Simulation summary

We ran LDA on a nanosheet of ordered W<sub>0.5</sub>Mo<sub>0.5</sub>S<sub>2</sub> (+2% biaxial strain in its plane) and found that its CBM depth below vacuum is 4.69 eV.
When a nanosheet of As2 Te3 is calculated with HSE06@PBE, the CBM depth below vacuum is 3.40 eV.
When a nanosheet of ordered WSe<sub>1.5</sub>S<sub>0.5</sub> is calculated with GGA-PBE (remark: doubtful), the CBM depth below vacuum is 3.48 eV.
We ran GGA-PBE on a nanosheet of ordered W<sub>0.5</sub>Mo<sub>0.5</sub>Se<sub>2</sub> (+2.4% uniaxial strain in its plane, at right angles to a shortest lattice vector) and found that its CBM depth below vacuum is 3.65 eV.
We ran HSE on a nanosheet of S1 Se1 W1 (remark: doubtful) and found that its CBM depth below vacuum is 3.50 eV.
When a nanosheet of Hf1 O2 is calculated with HSEsol, the CBM depth below vacuum is 2.61 eV.
When a nanosheet of ordered Sb<sub>2</sub>Se<sub>1.5</sub>Te<sub>1.5</sub> is calculated with HSE06@PBE (remark: doubtful), the CBM depth below vacuum is 4.09 eV.
When a nanosheet of Pt1 Sn1 Te4 (+1.2% biaxial strain in its plane) is calculated with HSE03, the CBM depth below vacuum is 4.90 eV.